Simulation summary

an O vacancy with added N near the interface of amorphous Al2O3 on amorphous InGa3Zn2O8, 0.3 Å into the amorphous InGa3Zn2O8 from interface 1 by HISS (remark: one site in one model; the glass itself may hold the carrier; the same calculation in HSE06 missed its lab check) => transition level above valence band of amorphous InGa3Zn2O8 (0/-1) 3.19 eV
O-deficient site (V_O) with added H close to the a-HfO2/a-InGa3Zn2O8 interface, at a depth of 2.5 Å in amorphous InGa3Zn2O8 from interface 1 by HSE06 hybrid DFT (remark: one site in one model; one charge is only metastable; the glass itself may hold the carrier; the passivant doesn't stay bonded at the defect; includes a wider rearrangement of the stack; this method missed its lab check) => transition level above valence band of amorphous InGa3Zn2O8 (+3/+1) 3.07 eV